First-principles data

AlN, O-H pair (O(N)–H(i)), ground-state structure at each charge state q | r²SCAN (remark: not checked against measurements) | lowest principal value of the elastic dipole (positive if it expands the crystal) (charge 0) 1.6 eV | middle principal value of the elastic dipole (positive if it expands the crystal) (charge 0) 1.6 eV | highest principal value of the elastic dipole (positive if it expands the crystal) (charge 0) 5.6 eV
monoclinic ZrO2 [No. 14], vacancy-vacancy pair (Vac(O)–Vac(O)), ground-state structure at each charge state q | HSE (remark: not checked against measurements) | lowest principal value of the elastic dipole (positive if it expands the crystal) (charge 0) -4.0 eV | middle principal value of the elastic dipole (positive if it expands the crystal) (charge 0) 0.1 eV | highest principal value of the elastic dipole (positive if it expands the crystal) (charge 0) 1.3 eV
4H-SiC [P63mc], As on Si's site next to interstitial H, in its lowest form at each charge | HSE (remark: not checked against measurements) | lowest principal value of the elastic dipole (positive if it expands the crystal) (charge 0) 5.5 eV | middle principal value of the elastic dipole (positive if it expands the crystal) (charge 0) 6.2 eV | highest principal value of the elastic dipole (positive if it expands the crystal) (charge 0) 7.5 eV
polar orthorhombic HfO2 [No. 29], Sn interstitial defect (Sn(i)), in the most stable geometry along its diffusion pathway | GGA-PBEsol (remark: depends on the cell's size; not checked against measurements) | lowest principal value of the elastic dipole (positive if it expands the crystal) (charge +4, Fermi level at the valence band top) 26.2 eV | middle principal value of the elastic dipole (positive if it expands the crystal) (charge +4, Fermi level at the valence band top) 34.1 eV | highest principal value of the elastic dipole (positive if it expands the crystal) (charge +4, Fermi level at the valence band top) 54.3 eV
alpha-Al2O3, Mn substitutional on Al (Mn(Al)), ground-state structure at each charge state q | r²SCAN (remark: the supercell may bias an open shell's anisotropy; not checked against measurements) | lowest principal value of the elastic dipole (positive if it expands the crystal) (charge -1, Fermi level at the valence band top) 5.2 eV | middle principal value of the elastic dipole (positive if it expands the crystal) (charge -1, Fermi level at the valence band top) 16.9 eV | highest principal value of the elastic dipole (positive if it expands the crystal) (charge -1, Fermi level at the valence band top) 16.9 eV
β-Si3N4, Fe interstitial defect (Fe(i)), in the most stable geometry along its diffusion pathway | r²SCAN (remark: the supercell may bias an open shell's anisotropy; not checked against measurements) | lowest principal value of the elastic dipole (positive if it expands the crystal) (charge 0) -0.3 eV | middle principal value of the elastic dipole (positive if it expands the crystal) (charge 0) -0.3 eV | highest principal value of the elastic dipole (positive if it expands the crystal) (charge 0) 8.3 eV
diamond cubic Si [Fd-3m], interstitial C next to interstitial O, in its lowest form at each charge | HSE | lowest principal value of the elastic dipole (positive if it expands the crystal) (charge 0) -1.4 eV | middle principal value of the elastic dipole (positive if it expands the crystal) (charge 0) 6.2 eV | highest principal value of the elastic dipole (positive if it expands the crystal) (charge 0) 23.5 eV
alpha-quartz SiO2 [No. 154], N-F pair (N(O)–F(i)), ground-state structure at each charge state q | HSEsol (remark: not checked against measurements) | lowest principal value of the elastic dipole (positive if it expands the crystal) (charge 0) 0.1 eV | middle principal value of the elastic dipole (positive if it expands the crystal) (charge 0) 2.6 eV | highest principal value of the elastic dipole (positive if it expands the crystal) (charge 0) 4.6 eV
cassiterite (SnO2), N-vacancy pair (N(O)–Vac(O)), ground-state structure at each charge state q | DD-r2SCAN (remark: not checked against measurements) | lowest principal value of the elastic dipole (positive if it expands the crystal) (charge +1, Fermi level at the valence band top) -2.3 eV | middle principal value of the elastic dipole (positive if it expands the crystal) (charge +1, Fermi level at the valence band top) 7.3 eV | highest principal value of the elastic dipole (positive if it expands the crystal) (charge +1, Fermi level at the valence band top) 9.1 eV
zincblende SiGe, H-O pair (H(i)–O(i)), ordered alloy, lowest-energy configuration for each charge state | HSE (remark: not checked against measurements) | lowest principal value of the elastic dipole (positive if it expands the crystal) (charge +1, Fermi level at the valence band top) 3.9 eV | middle principal value of the elastic dipole (positive if it expands the crystal) (charge +1, Fermi level at the valence band top) 4.9 eV | highest principal value of the elastic dipole (positive if it expands the crystal) (charge +1, Fermi level at the valence band top) 17.7 eV
Ge, B-P pair (B(Ge)–P(Ge)), ground-state structure at each charge state q | DD-r2SCAN | lowest principal value of the elastic dipole (positive if it expands the crystal) (charge 0) -12.9 eV | middle principal value of the elastic dipole (positive if it expands the crystal) (charge 0) -12.3 eV | highest principal value of the elastic dipole (positive if it expands the crystal) (charge 0) -12.3 eV
wurtzite GaN [P63mc], Pb on Ga's site, in its lowest form at each charge | r²SCAN (remark: not checked against measurements) | lowest principal value of the elastic dipole (positive if it expands the crystal) (charge +1, Fermi level at the valence band top) 11.1 eV | middle principal value of the elastic dipole (positive if it expands the crystal) (charge +1, Fermi level at the valence band top) 14.2 eV | highest principal value of the elastic dipole (positive if it expands the crystal) (charge +1, Fermi level at the valence band top) 14.2 eV
C [No. 227], Mg substitutional (Mg(C)), ground-state structure at each charge state q | r²SCAN | lowest principal value of the elastic dipole (positive if it expands the crystal) (charge -1, Fermi level at the valence band top) 25.7 eV | middle principal value of the elastic dipole (positive if it expands the crystal) (charge -1, Fermi level at the valence band top) 33.8 eV | highest principal value of the elastic dipole (positive if it expands the crystal) (charge -1, Fermi level at the valence band top) 33.8 eV
GaP, vacancy-vacancy pair (Vac(Ga)–Vac(P)), ground-state structure at each charge state q | HSE (remark: not checked against measurements) | lowest principal value of the elastic dipole (positive if it expands the crystal) (charge 0) -2.5 eV | middle principal value of the elastic dipole (positive if it expands the crystal) (charge 0) 2.3 eV | highest principal value of the elastic dipole (positive if it expands the crystal) (charge 0) 2.3 eV
hafnon (HfSiO4), Si vacancy defect (Vac(Si)), ground-state structure at each charge state q | HSEsol (remark: the same atoms are lower as another defect; the supercell may bias an open shell's anisotropy; not checked against measurements) | lowest principal value of the elastic dipole (positive if it expands the crystal) (charge 0) -3.1 eV | middle principal value of the elastic dipole (positive if it expands the crystal) (charge 0) 6.1 eV | highest principal value of the elastic dipole (positive if it expands the crystal) (charge 0) 12.3 eV
Cu2O [No. 224], Mg substitutional on Cu (Mg(Cu)), ground-state structure at each charge state q | HSE (remark: the supercell may bias an open shell's anisotropy; not checked against measurements) | lowest principal value of the elastic dipole (positive if it expands the crystal) (charge 0) -6.8 eV | middle principal value of the elastic dipole (positive if it expands the crystal) (charge 0) -6.1 eV | highest principal value of the elastic dipole (positive if it expands the crystal) (charge 0) -3.8 eV